Computed values

Within PBE+D3, delafossite AlAuO2 (R-3m, #166) (remark: doubtful) is found to have an average DOS within approximately ±0.2 eV of the Fermi level of 0.050 states/eV per atom.
Within TPSS, Ta2NbSi6 (C222) (+3% biaxial strain in the (001) plane) is found to have an average DOS within approximately ±0.2 eV of the Fermi level of 0.341 states/eV per atom.